tin monoxide (P4/nmm, tetragonal), litharge structure, in tension along [001], other stresses relaxed by optB88-vdW -> true tensile stress at 15% strain 1.60 GPa, true tensile stress at 17.5% strain 1.62 GPa, true tensile stress at 20% strain 1.61 GPa, true tensile stress at 22.5% strain 1.55 GPa
Ge3N4 (P63/m), β-Si3N4-type structure, in tension along [0001], other stresses relaxed by r2SCAN meta-GGA -> true tensile stress at 15% strain 35.9 GPa, true tensile stress at 17.5% strain 37.7 GPa, true tensile stress at 20% strain 38.4 GPa, true tensile stress at 22.5% strain 38.5 GPa, true tensile stress at 25% strain 37.7 GPa
gold (Fm-3m, cubic), tensile loading in the [111] direction, uniaxial stress state by r2SCAN meta-GGA (remark: past the first instability in r2SCAN) -> true tensile stress at 5% strain 3.51 GPa
molybdenum disilicide (P6<sub>2</sub>22, hexagonal), C40, tension ∥ [10-10], all other σ<sub>ij</sub> = 0 by RPBE (remark: treated as a metal, though r2SCAN gives it a small gap) -> true tensile stress at 13.9% strain 22.4 GPa, true tensile stress at 15% strain 22.3 GPa, true tensile stress at 16.2% strain 21.8 GPa, true tensile stress at 17.5% strain 20.6 GPa